DFT results

Q: What does PBEsol ΔSCF on HSE06 geometries give for an O atom (bonded to 2 Hf at 2.06 to 2.13 Å and 1 La at 2.24 Å; bonded to the added La; 2.8 Å into the amorphous HfO2 from the interface) at an O vacancy with 2 La in place of 2 Hf beside it (charge 0; 1.6 Å into the amorphous HfO2 from the interface) in a stack of a-HfO₂ on a-In₂O₃ (remark: atoms' shifts narrowly missed their lab check; one small model of the interface; includes a wider rearrangement of the stack)?
A: The O 1s BE shift vs. the same atom without the defect is -0.22 eV, the initial-state component of the O 1s CLS vs. the same atom in the defect-free cell is -0.13 eV and the final-state (screening) contribution to the O 1s binding energy shift relative to the same atom in the defect-free structure is -0.09 eV.

Q: What does r2SCAN ΔSCF on r2SCAN+rVV10 geometries give for a C atom (bonded to 3 F and C; one of 2 alike) of intact adsorbed hexafluoroacetylacetone (enol) on bare GaN(10-10) (coverage 1.01 per nm²) (remark: not checked against measurements; at best metastable, as a reacted form is lower)?
A: The initial-state part of the C 1s shift (relative to C bonded to 3 F and C in gaseous Hhfac, a mean over 2 such atoms) is -0.63 eV.